We ran rev-vdW-DF2 on an adlayer of dmap on Cu(111) (1.41 nm² cell, dmap: 1-dimethylamino-2-propoxide) (remark: the surface itself rearranges; a forced packing, past saturation) and found that its electron work function at a surface coverage of 5.7 nm⁻² is 3.82 eV and its mean Bader charge per adsorbate at 5.7 per nm² is -0.55 e.
We ran rev-vdW-DF2 on the CO adlayer on the Si-terminated CoSi2(111) surface (periodic surface cell of 1.12 square nanometres) (remark: at best metastable in rev-vdW-DF2; a forced packing, past saturation) and found that its electron work function at a surface coverage of 13.5 nm⁻² is 5.37 eV and its mean Bader charge per adsorbate at 13.5 per nm² is -0.47 e.
We ran RPBE on rescaled r2SCAN geometries on an isolated [100] nanowire with a diameter of 1.23 nm, made of cubic Ir (Fm-3m) (32 atoms in one repeat length) (remark: this method missed its lab check on elements' work functions) and found that its Φ is 4.85 eV.
When an V(110) substrate with a pseudomorphic Ru coating (film thickness of 2 monolayers) is calculated with r2SCAN+rVV10 (remark: the slab's magnetism may be an artefact), the electron work function is 5.19 eV, the d_min between first-ML atoms and substrate V is 2.53 Å, the Bader partial charge per atom in the first layer is -0.35 e, the abs(μ_spin) per atom (Hirshfeld, top layer) is 0.01 Bohr magnetons and the d-band center of the top layer relative to the Fermi level is -1.62 eV.
We ran PBEsol on rescaled r2SCAN geometries on a free-standing 1.88 nm thick (110) film of Nb (Im-3m) (8 atomic layers) (remark: this method missed its lab check on elements' work functions) and found that its Φ is 4.61 eV.
We ran r2SCAN+rVV10 on an inhibitor layer of 1,3-dimethylimidazol-2-ylidene (bound by IMe → C5H7N2* + ½ H2) on clean W(110) surface (1.48 nm² surface unit cell, packing density 0.7 molecules/nm²) and found that its workfunction is 4.01 eV.
When an Ta(110) substrate with a pseudomorphic Mo coating (film thickness of 3 monolayers) is calculated with r2SCAN+rVV10, the electron work function is 4.50 eV, the d_min between first-ML atoms and substrate Ta is 2.75 Å, the Bader partial charge per atom in the first layer is -0.18 e, the abs(μ_spin) per atom (Hirshfeld, top layer) is 0.00 Bohr magnetons and the d-band center of the top layer relative to the Fermi level is -0.09 eV.
We ran r2SCAN+rVV10 on single Nb atom on unsupported graphene with a six-carbon hole (one ring) functionalized with F, one per rim atom on all 6 rim atoms (as adsorbed, periodic sheet model with 72 atoms) and found that its work function on the side with the atom is 3.71 eV.
We ran RPBE on rescaled r2SCAN geometries on an unsupported (111) film with a thickness of 1.15 nm, made of cubic Al (Fm-3m) (5 atomic planes, ordered array of 7.3 Cl adatoms per nm² on the upper surface) (remark: this method missed its lab check on elements' work functions) and found that its average work function of the top and bottom surfaces is 4.25 eV.
When a free-standing 0.61 nm diameter [110] nanowire of PtAl (P213) (14 atoms per repeat, as Al7Pt7) is calculated with PBEsol on rescaled r2SCAN geometries (remark: this method missed its lab check on elements' work functions; partly reconstructed from the ideal cut), the Φ is 4.63 eV.
When AlF adlayer on the Rh(211) surface (periodic surface cell of 1.07 square nanometres) is calculated with rev-vdW-DF2 (remark: lies above a mixture of thinner and denser layers in rev-vdW-DF2), the electron work function at a surface coverage of 9.4 nm⁻² is 4.71 eV, the mean Bader charge per adsorbate at 9.4 per nm² is 1.11 e, the electron work function at a surface coverage of 12.2 nm⁻² is 4.88 eV, the mean Bader charge per adsorbate at 12.2 per nm² is 1.16 e, the electron work function at a surface coverage of 13.1 nm⁻² is 4.85 eV and the mean Bader charge per adsorbate at 13.1 per nm² is 1.18 e.
We ran r2SCAN+rVV10 on an epitaxial Ti film lattice-matched in plane to single-layer MoS2 (film thickness of 3 monolayers) and found that its electron work function is 3.96 eV, its d_min between first-ML atoms and substrate S is 2.38 Å, its Bader partial charge per atom in the first layer is 0.74 e, its abs(μ_spin) per atom (Hirshfeld, top layer) is 1.14 Bohr magnetons and its d-band center of the top layer relative to the Fermi level is 1.04 eV.